Simulation summary

Nb8AlCo3Mo4 (Pm-3m) by r²SCAN => volume per atom 16 Å³/atom